DFT results

We ran optB88-vdW on rev-vdW-DF2 geometries on an ordered monolayer of the phosphonic acid C11H25O3P (R-PO(OH)2 → RPO3H* + ½ H2, R = undecyl) on bare Mo(110) surface (packing density 3.58 molecules/nm², 1 per supercell) (remark: this kind of calculation missed its lab check; such changes were mostly too negative; noisy by about 0.05 eV) and found that its Φ<sub>coated</sub> − Φ<sub>uncoated</sub> is -1.63 eV.
When an ordered monolayer of the carboxylic acid C7HF5O2 (R-COOH → RCOO* + H*, R = pentafluorophenyl, H* on a surface anion) on clean monoclinic WO<sub>3</sub>(001) (packing density 3.69 molecules/nm², 2 per supercell) is calculated with BEEF-vdW on rev-vdW-DF2 geometries (remark: this kind of calculation missed its lab check; such changes were mostly too negative; protons moved, so the layer isn't quite the equation's product), the surface-dipole contribution to the work function change on coating (vacuum-level step, no band bending) is -0.96 eV.